Simulation summary

TiTaW2Mo4 in P4/mmm
functional: LDA
remark: doubtful: it includes the strain energy of another functional's geometry
formation energy: -0.15 eV/atom

V2InLuO8 in No. 82
functional: r²SCAN
formation energy: -2.73 eV/atom

AlSbO4 in No. 13
functional: rev-vdW-DF2
remark: doubtful: it includes the strain energy of another functional's geometry
formation energy: -2.30 eV/atom

GaB4As5 in No. 8
functional: HSE06
formation energy: -0.08 eV/atom

TiTa3Si2 in Fmm2
functional: PET-OMat-S (machine-learned potential)
formation energy: -0.61 eV/atom

YPd2Al3 in P6/mmm
functional: MACE-MPA-0 (machine-learned potential)
formation energy: -0.87 eV/atom

Cd2SiO4 in No. 55
functional: SevenNet-0 (machine-learned potential)
formation energy: -1.66 eV/atom

TaTiSi2 in No. 10
functional: RPA@r2SCAN
remark: doubtful: it includes the strain energy of another functional's geometry
formation energy: -0.13 eV/atom

AgPdO2 in No. 10
functional: r²SCAN
formation energy: -0.44 eV/atom

CaRhCoP2 in I-4m2
functional: r2SCAN+rVV10
formation energy: -0.95 eV/atom

Al4Cu3Ru in No. 65
functional: LDA
remark: doubtful: it includes the strain energy of another functional's geometry
formation energy: -0.37 eV/atom

MgAg2Te2 in P-3m1
functional: AM05
formation energy: -0.29 eV/atom